Calculated properties

A15 Nb₃Ge was studied in r2SCAN (remark: doubtful: the average over energy may be far from the value at the Fermi level itself, and can even change the other way), where its density of states N(E) averaged over approximately EF ± 0.4 eV equals 1.031 states/eV per atom.
BaSrSi₄ (C222₁) was studied in PBE, where its volume per atom equals 24.5 A^3/atom.